compound & symmetry & system & functional & remark & total magnetic moment per atom [Bohr magnetons per atom] & lab value \\
\hline
tetragonal YFeB & P4/nmm & +3% biaxial strain parallel to (001), zero out-of-plane strain & MS1 & doubtful: it relaxed to a cell whose proportions differ from the given one's by over 8% & 0.52 & - \\
trigonal LiCrS$_{2}$ & P$\bar{3}$m1 & cell parameters taken from LiCrSe$_{2}$ & DFT (PBEsol) & - & 0.75 & - \\
tetragonal Mn$_{3}$P & I$\bar{4}$ & +1.6% uniaxial deformation along [001], cell otherwise fixed & r2SCAN meta-GGA & - & 2.38 & - \\
tetragonal URh2Si2 & I4/mmm & +3.6% biaxial strain in the (110) plane, other dimensions held & HSE06 hybrid DFT & - & 0.00 & - \\
Heusler MnCo$_{2}$Ge & - & (001) biaxial strain, ε = -3% & PBEsol+SOC & - & 1.25 & unstrained MnCo2Ge (L21, Fm-3m): saturation moment per atom = 1.28 μB (spontaneous magnetisation at 4.2 or 5 K) \\
MnAl & Imma & spins ferromagnetic & DFT (PBEsol) & - & 0.65 & - \\
MoSi3C4 & Fmm2 & Aem2 order & DFT (PBEsol) & - & 0.19 & - \\
monoclinic MnHgBr$_{2}$ & C2/m & - & r2SCAN meta-GGA & - & 0.00 & - \\